Calculated properties

B3LYP-D4/C-PCM with no outer waters gives [Zr(C$_{4}$H$_{4}$O$_{5}$)(H$_{2}$O)$_{5}$]2+ in water (distorted capped trigonal prismatic, singlet, ligand bound by 1 alcohol O and 1 carboxyl O, protonated at carboxyl O; ligand, in any protonation state: L-malate) a length of the Zr–O bond to the ligand's alcohol group of 1.981 Å, a length of the bond between Zr and the carboxyl O of the ligand of 2.120 Å, a shortest Zr–O$_{w}$ bond distance of 2.193 Å and a maximum Zr–O(water) bond length of 2.277 Å.